hexafluorobutadiene adsorbed on bare Ni(111), coverage 1.20 per nm², intact by vdW-DF2 -> shortest C-Ni bond length between adsorbate and surface 1.96 Å
gas-phase dissociative electron attachment e⁻ + AlH(OMe) → AlH⁻ + OCH3 by B2GP-PLYP-D3(BJ)//ωB97X-D3(BJ) (remark: not checked against measurements) -> Eth (thermochemical, 0 K) 3.38 eV
the Σ13 (320)[001] symmetric tilt grain boundary in rock-salt TaC by r2SCAN (remark: not checked against measurements) -> GB energy 2.138 J m-2, grain boundary excess volume per unit area 0.52 Å
amorphous-phase InGaZnO4, O atom (bonded to 1 In, 1 Ga and 1 Zn; 3.78 Å from the defect) at interstitial H (charge +1; as a hydroxyl; nearest metals Ga at 2.4 Å, Zn at 2.5 Å, In at 2.7 Å, Ga at 2.8 Å and In at 3.1 Å) by LAK on r2SCAN geometries (remark: such values missed their lab check; a learned potential made the glass) -> electric quadrupole coupling constant C_Q of the O-17 nucleus -5.34 MHz
cluster of 2 Ag atoms on Ag(111), lowest flat-lying form by r2SCAN+rVV10 -> shortest Ag-Ag bond length in the cluster 2.77 Å, d_min to surface Ag 2.73 Å, overall charge state of the cluster from Bader charge analysis 0.01 e, ms of the cluster (Hirshfeld, net) 0.0 μB, E_adh (vs. isolated cluster at its as-adsorbed geometry, positive if bound) 3.32 eV
4H-SiC in P63mc, F on C's site next to a vacancy of Si, on the hexagonal site of C and the quasi-cubic site of Si, net spin 0 μB at charge -1 and 1 μB at charge -2, in a metastable form at charge -2 by HSE06 (remark: such values missed their lab check) -> Franck–Condon relaxation energy in charge state -1 after a vertical transition from charge state -2 0.69 eV, Huang–Rhys factor in charge state -1, starting from the geometry of charge state -2 15, effective vibrational quantum ħΩ at charge -1 along the generalized coordinate Q between charge states -1 and -2 42 meV, Franck–Condon relaxation energy in charge state -2 after a vertical transition from charge state -1 0.46 eV, Huang–Rhys factor in charge state -2, starting from the geometry of charge state -1 10, effective vibrational quantum ħΩ at charge -2 along the generalized coordinate Q between charge states -1 and -2 38 meV
w-AlN:Sb with Sb at 25% of cation sites, stress-free, one quasi-random Al36Sb12N48 cell, single domain by r2SCAN (remark: the same calculation in r2SCAN+rVV10 missed its lab check) -> piezoelectric charge coefficient (d33) -0.2 pm/V, piezoelectric charge coefficient (d31) 0.9 pm/V, piezoelectric charge coefficient (d15) -1.9 pm/V, d33,f with in-plane substrate clamping, along c 0.43 pm/V
gas-phase reaction Zr(iPr)4 → ZrH(iPr)3 + propene by CCSD(T)//PBE0-D3(BJ) (remark: not checked against measurements) -> reaction enthalpy at 298 K 99.7 kJ mol⁻¹
trimethylsilylated amorphous SiO2 (2.1 OSiMe3 nm⁻², 2.1 OH nm⁻²), band of the symmetric Si-O stretch of OH bonded to Si (mixed with the bend of OH bonded to Si; motion of the slab's own bonds; one mode per cell), 1.5 nm² cell by PBEsol (remark: one small patch, and a learned potential made the glass) -> mean length of the bonds involved in the stretch 1.623 Å
the reaction BO* → B* + O* on Si-terminated C54-TiSi2(111) by harmonic transition-state theory on optB88-vdW//rev-vdW-DF2 (remark: the same calculation in rev-vdW-DF2 missed its lab check on barriers; the surface itself rearranges) -> log10 of the rate constant of the forward reaction in s⁻¹ at 200 °C 1.3, log10 of the rate constant of the forward reaction in s⁻¹ at 300 °C 3.1, log10 of the rate constant of the forward reaction in s⁻¹ at 400 °C 4.3, common logarithm of the rate constant of the back reaction in s⁻¹ per site, at 300 °C and unit coverages 1.3
tungsten silicide (WSi2) in I4/mmm, C11b structure, in uniaxial strain normal to (110), lateral lattice held by PBEsol (remark: not checked against measurements; in r2SCAN an instability sets in before the peak) -> theoretical strength in uniaxial strain, taken at the first true-stress peak 43.4 GPa, critical engineering strain εc at peak tensile stress 24 %
amorphous indium gallium zinc oxide with an atomic ratio of In:Ga:Zn = 1:2:1, O atom (bonded to 3 Ga at 1.85 to 1.95 Å), defect-free, quenched sample 4 by LAK on r2SCAN geometries (remark: such values missed their lab check; a learned potential made the glass) -> electric quadrupole coupling constant C_Q of the O-17 nucleus 5.66 MHz
dissociative electron attachment to gas-phase NbH4 yielding H⁻ and NbH3 by B2GP-PLYP-D3(BJ)//ωB97X-D3(BJ) (remark: not checked against measurements; a structure keeps a stray imaginary mode) -> Eth (thermochemical, 0 K) 2.19 eV
reaction cyclo[CH2CH2CH2CH2CH]* → cyclo[CH2CH2CH2CHCH]* + H* on Si-terminated hexagonal MoSi2(10-11) by rev-vdW-DF2 (remark: this method missed its lab check) -> ETS − EIS, with the adsorbed reactant as initial state 1.33 eV
AlCl3 adsorbed on fluorinated β-Ga2O3(010), with 2.9 terminal F and 8.7 bridging F per nm², coverage 0.73 per nm², intact by ωB97M-V//r2SCAN+rVV10 (remark: not checked against measurements; counts from the monomer, though the vapour can be largely dimers; the surface is metastable, as it has a lower form) -> adsorption energy, defined as E(adsorbate/surface) − E(surface) − E(free adsorbate) -2.47 eV
gas-phase reaction Al(Me-amd)Cl2 → Al(CH3)Cl2 + CH3NCNCH3, Me-amd: N,N'-dimethylacetamidinate by transition-state theory on CCSD(T)//PBE0-D3(BJ) with Lindemann falloff (remark: the same calculation in ωB97M-V missed its lab check on main-group rates; the saddle lies below the separated products; a bond opens before this saddle, over an unknown barrier) -> log10 of the upper limit to the rate constant in s⁻¹ at 300 °C in 100 Pa of N2 -10.0
elemental silicon-I, Se_Si defect, charge 0 by r2SCAN (remark: such values missed their lab check; one k-point can split like atoms by about 0.3 eV; the frozen core may make Si's shifts 10 to 20% too large) -> initial-state shift in Si 2p core-electron binding energy (ΔCEBE) from its perfect-crystal value, for a single atom 2.5 Å from the defect center 0.66 eV, Si 2p core-electron binding energy shift ΔCEBE referenced to defect-free bulk (initial-state model, mean of 3 atoms at a distance of 2.6 Å from the defect centre) 0.47 eV, Si 2p core-electron binding energy shift ΔCEBE referenced to defect-free bulk (initial-state model, mean of 11 atoms at a distance of 3.9 Å from the defect centre) 0.09 eV
breakdown of CCCH(O)O already adsorbed on molybdenum (321) into HCOO* and C2* by harmonic transition-state theory on rev-vdW-DF2 (remark: this method missed its lab check on barriers) -> log10 of the rate constant of the forward reaction in s⁻¹ at 200 °C 9.8, log10 of the rate constant of the forward reaction in s⁻¹ at 300 °C 10.5, log10 of the rate constant of the forward reaction in s⁻¹ at 400 °C 10.9, common logarithm of the rate constant of the back reaction in s⁻¹ per site, at 300 °C and unit coverages 5.8
bare Cu(111), reaction HfI4 → HfI3* + I* at a full inhibitor layer of butanethiol (bound by BuSH → C4H9S* + ½ H2; 6.1 per nm²), less one molecule per cell,, 1.48 nm² cell by rev-vdW-DF2//r2SCAN+rVV10 (remark: not checked against measurements; includes a rearrangement of the surface; the inhibitors move aside, over an unknown barrier) -> energy of the adsorbed products relative to the separated reactants 0.09 eV
the gas-phase dissociative ionization e⁻ + Ru(MeCp)(dmpd) → Ru(MeCp)⁺ + dmpd + 2 e⁻, dmpd: 2,4-dimethylpentadienyl by PBE0-D3(BJ)//ωB97X-D3(BJ) (remark: not checked against measurements) -> Eth (thermochemical, 0 K) 10.61 eV
Si4O5N2/Si(001), interstitial H (charge +1; 0.9 Å into the Si from the interface; nearest its centre are H at 0.0 Å, Si at 1.5 Å and O at 2.4 Å) in a stack by PBEsol on HSE06 geometries (remark: atoms' shifts narrowly missed their lab check; one small model of the interface) -> defect-induced initial-state Si 2p core-level shift for one atom 1.5 Å from the defect center 0.54 eV, defect-induced initial-state O 1s core-level shift for one atom 2.4 Å from the defect center 0.60 eV, defect-induced O 1s BE shift without final-state effects (one atom 2.5 Å from the defect center, 3rd highest signed value of the 3 site types there) 0.25 eV, initial-state contribution to the defect-induced O 1s binding-energy shift ΔEB of an individual atom 2.5 Å from the defect center (algebraically 2nd highest of 3 distinct shifts at that distance) 0.66 eV, defect-induced initial-state O 1s binding-energy shift for one atom 2.5 Å from the defect center (highest value among 3 site types at that distance) 2.17 eV, defect-induced chemical shift of the silicon 2p binding energy (initial state, one atom, lower-valued of 2 environments at 2.7 Å from the defect centre) 0.27 eV
LaIr2As2 in P4/nmm, r2SCAN structure by LAK -> mean Fermi velocity vF 5.07 ×10⁵ m/s
tantalum disilicide (TaSi2) in P6_222, Ti_Ta defect by LAK + defect scattering theory (remark: not checked against measurements) -> direction-averaged residual resistivity per atomic percent in the dilute limit 6.07 μΩ cm per at.%
wurtzite ZnO with Li on 8.33% of the cation sites and B on 8.33% of the cation sites, stress-free, one quasi-random Zn40Li4B4O48 cell, single domain by PBEsol (remark: not checked against measurements) -> elastic constant C11 162 GPa, elastic constant C12 90 GPa, elastic constant C13 84 GPa, elastic constant C33 186 GPa, elastic constant C44 35 GPa
[Hf(C4H3O6)(OH)(H2O)4] in aqueous solution, square antiprismatic, singlet, ligand bound by 1 alcohol O and 2 carboxyl O, protonated at alcohol O; ligand, in any protonation state: L-tartrate by ωB97M-V/SMD//B3LYP-D4 with 12 explicit outer waters -> sum of IAO charges on the outer-shell water molecules -0.03 e
ZrNiGa in P-62m, r2SCAN structure by PBEsol -> mean Fermi velocity vF 3.73 ×10⁵ m/s
gaseous ZnCl(Me-amd), name: chloro(N,N'-dimethylacetamidinato)zinc by binary-encounter-Bethe (BEB) theory on Hartree-Fock orbitals with an ωB97M-V threshold (remark: not checked against measurements) -> electron-impact TICS at 70 eV 19.2 Å², electron-impact TICS at 100 eV 19.0 Å², electron-impact TICS at 200 eV 15.5 Å², electron-impact TICS at 500 eV 9.47 Å², electron-impact TICS at 1000 eV 5.87 Å²
amorphous La2Si2O7, reaction Si-O + H2O → Si-OH + H-O of one molecule with one Si-O bond, at one 1.62 Å bond picked for a low product, with the attacked Si bonded to 4 O, and the leaving O to 1 Si and 2 La at angles of 100° and 145° to the bond by r2SCAN+rVV10 (remark: a learned potential made the glass; other bonds change too; a higher saddle may lie on the way) -> ZPE correction to the TS energy (relative to the gas-phase molecule and the empty glass) 0.09 eV
titanium mononitride (TiN) in Fm-3m, free-standing 0.42 nm thick (100) film, 2 atomic layers by PBEsol on rescaled r2SCAN geometries (remark: not checked against measurements) -> formation energy per atom relative to the parent bulk crystal at 0 K 0.434 eV per atom, energy relative to bulk, normalised to the nominal surface area (T = 0 K) 1.57 J m-2
surface-bound SiCl3F on IrSi (011) in the b < a < c axis setting, Si-terminated by rev-vdW-DF2 (remark: this method missed its lab check on binding energies) -> harmonic free energy of adsorption at 10 Pa and 200 °C 0.79 eV, harmonic free energy of adsorption at 10 Pa and 300 °C 1.02 eV, harmonic free energy of adsorption at 10 Pa and 400 °C 1.26 eV
AlCl3(ads) on a-HfO2, OH site density 6.7 /nm², coverage 0.84 per nm², intact by ωB97M-V//r2SCAN+rVV10 (remark: not checked against measurements; one small patch, and a learned potential made the glass; a bond of the surface opens) -> Ead referenced to 0.5 Al2Cl6 -2.22 eV
cleavage of the Si–Ge bond by aqueous OH⁻ in the Si(GeH3)(OH)2-GeH3 cluster model of SiGe, 3 further explicit waters, etchant at 1 mol/L, associative path by LC-ωPBE-D3(BJ)/SMD//B3LYP-D4 (remark: this method missed its lab check; ωB97M-V's barriers for Ge and SiGe are far above those from measured etch rates) -> maximum Gibbs energy rise from the reactants or any minimum to a later transition state at 25 °C 52.6 kJ mol⁻¹, log10 of the pseudo-first-order Eyring rate constant per bond in s⁻¹ at 25 °C and 1 mol/L etchant 3.6